DFT results

crystal	space group	functional	result
Cd₃BeTe₄ (cadmium beryllium telluride)	P4̄3m, No. 215	DFT-HSE06	calculated E_g^dir 2.09 eV; calculated electronic band gap E_g with SOC included 1.79 eV
CuB₂C₈N₈	C2/m, No. 12	DFT-HSE06	calculated E_g^dir 4.82 eV
Ag₂BiCuAl₄O₁₂	Immm, No. 71	DFT-HSE06	calculated E_g^dir 2.32 eV
Li₂GaAlO₄ (lithium gallium aluminum oxide)	R3̄m, No. 166	DFT-HSE06	calculated E_g^dir 6.79 eV; calculated electronic band gap E_g with SOC included 6.72 eV; mass density 4.32 g/cm³; ΔE vs. competing phases 41 meV/atom
Cu₂Al₂Se₃S	C2, No. 5	DFT-HSE06	calculated E_g^dir 2.46 eV; calculated electronic band gap E_g with SOC included 2.44 eV; mass density 4.43 g/cm³; ΔE vs. competing phases 5 meV/atom
ordered MoTe₁.₅Se₀.₅	R3m, No. 160	DFT-HSE06	calculated E_g^dir 0.58 eV; calculated electronic band gap E_g with SOC included 0.39 eV
Ra3Ge2Si2Se	I4cm	DFT-HSE06	calculated E_g^dir 1.26 eV; calculated electronic band gap E_g with SOC included 1.27 eV
K₂S (potassium sulfide)	Pnma, No. 62	DFT-HSE06	calculated E_g^dir 3.44 eV